SrIF (space group P4/nmm) was studied in DFT-r2SCAN, where its energy of formation equals -3.15 eV/atom. Within DFT-r2SCAN, CaInGa (space group Pnma) is found to have a net moment of 0.00 μB/atom. Within DFT-r2SCAN, SrOBr2 (space group R3m, No. 160) is found to have a volume of 28.7 Å³/atom. Within DFT-r2SCAN, CuYbSb2 (space group P4/nmm, No. 129) is found to have a density of 8.75 g/cm³, an energy above competing phases of -16 meV/atom, a cohesive energy of 3.37 eV/atom and a states at Fermi level of 0.60 per eV per atom. GaS (space group R-3m) was studied in r2SCAN+rVV10, where its energy of formation equals -0.77 eV/atom. When GaS (P63/mmc) is measured, the formation enthalpy is -194.1 kJ/mol (298 K). Within PBEsol, for the best-conducting or the mean polarisation, Ga3Li2 (space group P4/mbm, No. 127) (wavelength: 300, thickness: 10) (remark: above a zero of ε1 at 4.07 eV that is too damped to count) is found to have an energy of the lowest plasmon for the best-conducting or the mean polarisation of 13.12 eV. Mo3Zr3As2P (space group P-62m, No. 189) was studied in DFT-PBE, where its volume equals 16.8 Å³/atom. MgMoAs2 (space group P63/mmc) was studied in DFT-r2SCAN, where its energy of formation equals -0.46 eV/atom. Pb2K2As4S9 (space group P1, No. 1) was studied in r2SCAN+rVV10, where its net moment equals 0.00 μB/atom. Within r2SCAN+rVV10, double perovskite ScKCs2Cl6 is found to have a hole mass in the heaviest direction of 3.00 mₑ, a holes' distance to the next band at their edge of 0.00 eV, an electrons' least distance to the next band, among the states near their edge of 0.00 eV, a holes' least distance to the next band, among the states near their edge of 0.00 eV, a distance from the electrons' edge to the other spin's of 0.00 eV and a distance from the holes' edge to the other spin's of 0.00 eV. InSi2SCl (space group P3m1, No. 156) was studied in vdW-DF3-opt2, where its volume equals 24.6 Å³/atom. Within DFT-r2SCAN, Ti3Se4 (space group C2/m) is found to have an energy of formation of -1.36 eV/atom. 12R-AlNaCs2F6 was studied in r2SCAN+rVV10, where its static permittivity equals 5.8. Cs2SO4 (space group P-3m1, No. 164) was studied in DFT-HSE06, where its calculated least direct gap equals 6.67 eV. SnPt4B2 (space group I4/mcm, No. 140) was studied in DFT-r2SCAN, where its net moment equals 0.00 μB/atom. TcNa3O2N2 (space group C2, No. 5) was studied in r2SCAN+rVV10, where its density equals 3.00 g/cm³ and its cohesive energy equals 4.25 eV/atom. Within phonons alone in PBEsol, at 300 K, CsTi2Bi2H (space group P4/mmm) is found to have a mean free path of electrons at 300 K of 8.0 nm. Al2TiLi4 (space group I4/mmm, No. 139) was studied in PBEsol with the coupling to phonons, where its Sommerfeld coefficient γ equals 11.21 mJ/(mol K²). HgCsSbSe3 (space group Cmc21, No. 36) was studied in r2SCAN+rVV10, where its volume equals 31.7 Å³/atom. LiRhO3 (space group R3c) was studied in DFT-r2SCAN, where its largest atomic moment equals 0.80 μB, its magnetisation equals 0.48 T, its size of the spin polarisation at Fermi level equals 59 % and its lead of parallel spins over the best other order equals 34.6 meV per magnetic atom. Within r2SCAN with independent particles and HSE06's gap, where absorption reaches 1 per μm, MoGa4Ca3O12 (space group Ia-3, No. 206) (gap: HSE06, wavelength: 589, thickness: 500) (remark: by direct transitions alone, 0.07 eV above the indirect gap) is found to have a photon energy at which absorption reaches 1 per μm of 3.32 eV. Within r2SCAN+rVV10, Ta2K3AsS11 (space group Cc, No. 9) is found to have a density of 3.64 g/cm³, an energy above competing phases of -16 meV/atom and a cohesive energy of 4.30 eV/atom. KAgBi2S4 (space group Cmc21) was studied in DFT-r2SCAN, where its calculated band gap equals 1.15 eV. HgLaNaSe3 (space group R3m, No. 160) was studied in r2SCAN+rVV10, where its volume equals 28.5 Å³/atom. Within LDA against the same mixture, Y5CaAs4 (space group P-3m1, No. 164) (compare: mixture) is found to have an energy in LDA above the mixture of its competing phases of 49 meV per atom. GaZr2 (space group P63/mmc, No. 194) was studied in DFT-r2SCAN, where its density equals 7.00 g/cm³, its energy above competing phases equals 39 meV/atom, its cohesive energy equals 5.23 eV/atom and its states at Fermi level equals 0.92 per eV per atom. Hg3Mg (space group Pm-3m, No. 221) was studied in DFT-r2SCAN, where its net moment equals 0.00 μB/atom. Sn2Nb (space group Fddd, No. 70) was studied in r2SCAN+rVV10, where its calculated band gap equals 0.00 eV. As measured, it has a band gap of 0 eV (a metal, no gap). D03-ordered AlFe3 was studied in DFT-r2SCAN, where its largest atomic moment equals 2.64 μB, its magnetisation equals 1.79 T, its size of the spin polarisation at Fermi level equals 70 % and its lead of parallel spins over the best other order equals 121 meV per magnetic atom. Experimentally, it has an ordered moment of 1.46 μB (for Fe, Fe II site, average) and a saturation magnetisation of 1.1 T (293 K). Within r2SCAN+rVV10, AuThSi (space group P-6m2, No. 187) is found to have a density of 11.48 g/cm³, an energy above competing phases of -23 meV/atom, a cohesive energy of 5.84 eV/atom and a states at Fermi level of 0.77 per eV per atom. Within DFT-r2SCAN, Ir2LaSi2N (space group I4/mmm, No. 139) is found to have a net moment of 0.00 μB/atom. Pd9Y3B2 (space group P4/mmm, No. 123) was studied in DFT-r2SCAN, where its volume equals 16.1 Å³/atom.